[ωB97X-D3(BJ)] gaseous Mn(MeCp)(CO)3, name: tricarbonyl(methylcyclopentadienyl)manganese: shortest Mn-C distance (center to ligand) = 1.798 Å, longest Mn-C distance (center to ligand) = 2.151 Å, C-Mn-C angle = 93 degrees, C-Mn-MeCp angle = 123 degrees
[ωB97X-D3(BJ)] gaseous Mn(CO)3⁺, quintet, cation of: tricarbonylmanganese: shortest Mn-C distance (center to ligand) = 2.083 Å, longest Mn-C distance (center to ligand) = 2.089 Å, smallest C-Mn-C angle = 102 degrees, largest C-Mn-C angle = 156 degrees
[PBE0-D3(BJ)] gaseous Mn(EtCp)2 (remark: a ground state's spin is unsure): shortest Mn-C distance (centre to ligand) = 2.065 Å, longest Mn-C distance (centre to ligand) = 2.164 Å, intrinsic atomic orbital charge on the central Mn = 0.84 e, Bader charge on the central Mn = 0.93 e
[ωB97X-D3(BJ)] gaseous MnCpF⁻, septet, anion of: (cyclopentadienyl)fluoromanganese (remark: a ground state's spin is unsure; the ion may have a lower form): shortest Mn-C distance (center to ligand) = 2.475 Å, longest Mn-C distance (center to ligand) = 2.738 Å, Mn-F distance = 1.938 Å, Cp-Mn-F angle = 117 degrees